Calculated properties

- β-Si3N4(0001) with 6.0 NH2 and 6.0 NH per nm², band of the N-H stretch of weakly hydrogen-bonded NH2 bonded to Hf and Si (one mode per cell) at the reacting site before the step N-HfCl3* + NH3 → N-HfCl2(NH2)* + HCl (earlier: HfCl4 binds at N-H and loses Cl as HCl), 1.5 nm² cell: PBEsol mean bond distance of the stretching bonds 1.041 angstrom
- H-terminated Si(111) (one H per surface Si atom), band of the Si-H stretch of SiH bonded to three Si (3 modes per cell) at the reacting site after the step Si-H* + MoO2Cl2 → Si-MoO2Cl* + HCl, cell area 1.2 nm²: PBEsol (remark: the product may have lower forms) mean bond distance of the stretching bonds 1.506 angstrom
- low-cristobalite SiO2(101) (single-silanol coverage: 4.9 nm⁻²), band of the antisymmetric C-H stretch of CH3 bonded to Ga (4 modes per cell) at the reacting site after the step O-H* + GaMe3 → O-GaMe2* + CH4, cell area 1.6 nm²: PBEsol (remark: the product may have lower forms) mean bond distance of the stretching bonds 1.102 angstrom